crystal  case  method  remark  thermochemical threshold at 0 K [eV]
gas-phase ion-pair formation e⁻ + BH(NMe3) → BH⁻ + NMe3⁺ + e⁻  -  B2GP-PLYP-D3(BJ)//ωB97X-D3(BJ)  not checked against measurements; a ground state's spin is unsure  8.63
dissociative (e,2e) reaction of gas-phase ZrCl4(C2H4) leading to neutral ZrCl3(C2H4) and the Cl⁺ ion  -  B2GP-PLYP-D3(BJ)//ωB97X-D3(BJ)  not checked against measurements  16.95
gas-phase dissociative electron attachment e⁻ + HfF4(NMe3) → HfF3(NMe3) + F⁻  -  ωB97M-V//ωB97X-D3(BJ)  not checked against measurements  3.75
gas-phase DEA reaction CHFI + e⁻ → CHF + I⁻  -  B2GP-PLYP-D3(BJ)//ωB97X-D3(BJ)  not checked against measurements  -0.75
the gas-phase dissociative electron attachment e⁻ + ZrCpCl3 → ZrCpCl2 + Cl⁻  -  r2SCAN-D4//ωB97X-D3(BJ)  not checked against measurements  1.18
gas-phase dissociative electron attachment e⁻ + SbCl2(SMe) → SbCl2⁻ + SMe  -  CCSD(T)//ωB97X-D3(BJ)  not checked against measurements; a ground state's spin is unsure  0.64
gas-phase dissociative ionization e⁻ + SiMe4 → SiMe3⁺ + CH3 + 2 e⁻  -  ωB97M-V//ωB97X-D3(BJ)  not checked against measurements  10.07
gas-phase dissociative ionization e⁻ + Mo(EtCp)2 → Mo(EtCp) + EtCp⁺ + 2 e⁻  -  PBE0-D3(BJ)//ωB97X-D3(BJ)  not checked against measurements; a ground state's spin is unsure  13.21
the gas-phase dissociative ionization e⁻ + Zn(Me-amd)2 → Zn(Me-amd)⁺ + Me-amd + 2 e⁻  Me-amd: N,N'-dimethylacetamidinato  PBE0-D3(BJ)//ωB97X-D3(BJ)  not checked against measurements  10.12
the gas-phase dissociative ionization e⁻ + SiH(NSi2H6) → SiH⁺ + NSi2H6 + 2 e⁻  -  r2SCAN-D4//ωB97X-D3(BJ)  not checked against measurements  12.59
the gas-phase ion-pair formation e⁻ + TaHCl3 → TaHCl2⁺ + Cl⁻ + e⁻  -  PBE0-D3(BJ)//ωB97X-D3(BJ)  not checked against measurements  8.87
gas-phase dissociative electron attachment e⁻ + CH3CF=CH2 → CH3CFCH⁻ (as loosely held pieces) + H  parent molecule: 2-fluoropropene  ωB97M-V//ωB97X-D3(BJ)  not checked against measurements  2.91